Calculated properties

Calculations on a surface Hf atom (bonded to 6 O, and to F of the adsorbate; 1.8 Å below the adsorbate-free surface's top heavy atom) beside intact adsorbed XeF2 on hydroxylated monoclinic HfO2(-111), with 2.3 terminal OH and 2.3 bridging OH per nm² (coverage 0.76 per nm²) with r2SCAN ΔSCF on r2SCAN+rVV10 geometries (remark: its lab check passed, but had no case like this; its calibration, in a metal, may not carry over; at best metastable, as a reacted form is lower; less sure for a transition metal in a compound) yield a Hf 4f7/2 core-electron binding energy (CEBE) from the adsorbate-free substrate's vacuum level on a scale anchored to one measured line of 21.56 eV.